Formula & Case & Method & Remark & a-axis high-frequency permittivity ε∞ & Clamped-ion permittivity along the b axis & cc component of the high-frequency dielectric tensor ε∞ \\
\hline
perovskite modification of NaTaO₃ & (111) layer biaxially strained by -2%, P21/c space group, pseudocubic axes a, b, c sorted from shortest to longest & PBEsol on r2SCAN+rVV10 geometries & this method missed its lab check & 5.27 & 5.26 & 5.26 \\
perovskite SrZrO₃ supercell of 8 formula units with 2 O replaced by N and another 1 O removed & stress-free P1 cell, most stable ordering found, pseudocubic frame with a ≤ b ≤ c & LDA & the same calculation in PBEsol on the r2SCAN+rVV10 structure missed its lab check & 4.74 & 4.93 & 5.03 \\
perovskite SrZrO₃ supercell of 8 formula units with 2 Sr replaced by Nd and another 1 Sr removed & min-energy config. found, stress = 0, SG Pm, axes apc ≤ bpc ≤ cpc & LDA & the same calculation in PBEsol on the r2SCAN+rVV10 structure missed its lab check & 4.65 & 4.67 & 4.76 \\
BaTiO₃ in the perovskite structure with 2 La and 2 Sc substituting for Ba and Ti, respectively, per 8 f.u. & single SQS realization, lattice and atoms fully relaxed at zero pressure, Cm, axes apc ≤ bpc ≤ cpc & GGA-PBEsol & the same calculation in PBEsol on the r2SCAN+rVV10 structure missed its lab check & 5.71 & 5.71 & 5.71 \\
perovskite BaZrO₃ with 1 substitutional Ga_Zr and 1 interstitial H in 8 formula units & stress-free P1 cell, most stable ordering found, pseudocubic frame with a ≤ b ≤ c & GGA-PBEsol & the same calculation in PBEsol on the r2SCAN+rVV10 structure missed its lab check; its symmetry isn't settled & 4.87 & 4.82 & 4.90 \\
8-formula-unit perovskite SrZrO₃ cell containing 1 Mg and 2 Ta in place of Zr atoms & stress-free P-1 structure, most stable ordering found, pseudocubic frame with a ≤ b ≤ c & PBEsol on r2SCAN+rVV10 geometries & this method missed its lab check & 4.62 & 4.61 & 4.63 \\
perovskite BaTiO₃/BaSnO₃ (110) superlattice & 3 and 1 cation planes in turn, stress-free, space group Pmm2, pseudocubic axes a ≤ b & LDA & the same calculation in PBEsol on the r2SCAN+rVV10 structure missed its lab check & 5.79 & 5.79 & 5.43 \\
SrZrO₃ in the perovskite structure with 1 Mg and 2 La substituting for Zr and Sr, respectively, per 8 f.u. & stress-free P1 cell, most stable ordering found, pseudocubic frame with a ≤ b ≤ c & LDA & the same calculation in PBEsol on the r2SCAN+rVV10 structure missed its lab check & 4.62 & 4.68 & 4.69 \\
perovskite CaTiO₃ with 1 substitutional Zn_Ti and 1 V_O in 8 formula units & stress-free P1 cell, most stable ordering found, pseudocubic frame with a ≤ b ≤ c & PBEsol on r2SCAN+rVV10 geometries & this method missed its lab check & 5.81 & 5.68 & 5.82 \\
perovskite SrTiO3 with 4 Ba for Sr and 4 Zr for Ti in 8 formula units & one quasi-random cell, stress-free, space group P1, pseudocubic axes a ≤ b ≤ c & GGA-PBEsol & the same calculation in PBEsol on the r2SCAN+rVV10 structure missed its lab check & 5.30 & 5.28 & 5.22 \\
SrTiO₃ in the perovskite structure with 4 Nd and 4 Al substituting for Sr and Ti, respectively, per 8 f.u. & Cc (No. 9), one stress-free SQS cell, pseudocubic setting with a ≤ b ≤ c & LDA & the same calculation in PBEsol on the r2SCAN+rVV10 structure missed its lab check & 5.16 & 5.29 & 5.29 \\
rutile TiO2 with 1 In for Ti and 1 V for Ti in 16 formula units & lowest arrangement found, stress-free, space group Cm, the ideal rutile cell's axes a ≤ b & PBEsol on r2SCAN+rVV10 geometries & this method missed its lab check & 7.08 & 7.08 & 8.28 \\
(Ti, Li)-codoped rock-salt MgO (2 Ti and 4 Li replacing Mg, 16 formula units) & stress-free C2/m structure, most stable ordering found, pseudocubic frame with a ≤ b ≤ c & LDA & the same calculation in PBEsol on the r2SCAN+rVV10 structure missed its lab check & 3.66 & 3.66 & 3.70 \\
SrTiO₃ in the perovskite structure with 1 Na and 1 Ta substituting for Sr and Ti, respectively, per 8 f.u. & single SQS realization, lattice and atoms fully relaxed at zero pressure, Cm, axes apc ≤ bpc ≤ cpc & PBEsol on r2SCAN+rVV10 geometries & this method missed its lab check & 5.97 & 5.96 & 5.96 \\
rutile TiO2 with 1 Zn for Ti and 2 F for O in 16 formula units & lowest arrangement found, stress-free, space group Cm, the ideal rutile cell's axes a ≤ b & GGA-PBEsol & the same calculation in PBEsol on the r2SCAN+rVV10 structure missed its lab check & 6.70 & 6.70 & 8.06 \\
rutile cell of 16 TiO₂ formula units with substitution of 1 Sc for Ti and 1 Cl for O & most stable ordering identified (Cm), optimized at zero stress, undistorted rutile axes labeled so that a ≤ b & GGA-PBEsol & the same calculation in PBEsol on the r2SCAN+rVV10 structure missed its lab check; the rutile cell can't hold a distortion that may lower it & 6.59 & 6.59 & 7.99 \\